First-principles data

| Formula | Symmetry | System | Method | Remark | Strain normal to the (0001) plane [%] |
|---|---|---|---|---|---|
| rhombohedral NbAgCo$_3$Ni | R3m | (0001) plane strained biaxially by +0.75% | DFT (r2SCAN) | - | -0.511 |
| rhombohedral Mg$_2$Cd$_3$SSe$_4$ | R3m | (0001) plane strained biaxially by +1.5% | DFT (r2SCAN) | - | -1.239 |
| Co2AlSi2 | P-3m1 | +3% biaxial strain in the (0001) plane | DFT (r2SCAN) | - | -1.303 |
| rhombohedral MoSTe | R3m | (0001) plane strained biaxially by +2% | r2SCAN+D3(BJ) | - | -1.176 |
| TiO | P-62m | +1.5% biaxial strain in the (0001) plane | DFT (r2SCAN) | - | -0.954 |
| trigonal ScGaAlN$_3$ | P3m1 | (0001) plane strained biaxially by -0.75% | DFT (r2SCAN) | - | 0.257 |
| trigonal SnGe$_{12}$Si$_3$ | P3m1 | (0001) plane strained biaxially by -1.5% | DFT (r2SCAN) | - | 0.644 |
| CsZn2BO3Cl2 | R32 | -0.5% biaxial strain in the (0001) plane | hybrid DFT (HSE06) | - | 0.633 |
| rhombohedral NaLuS$_2$ | R-3m | (0001) plane strained biaxially by -1.5% | DFT (r2SCAN) | - | 0.951 |
| rhombohedral In$_5$Ga$_2$P$_5$As$_2$ | R3m | (0001) plane strained biaxially by +0.75% | hybrid DFT (HSE06) | - | -0.392 |
| trigonal Ga$_3$AlPAs$_3$ | P3m1 | (0001) plane strained biaxially by -1% | hybrid DFT (HSE06) | - | 0.393 |
| trigonal Ba$_2$TiMnSe$_6$ | P-3m1 | (0001) plane strained biaxially by +0.75% | DFT (r2SCAN) | not the ground state | -0.327 |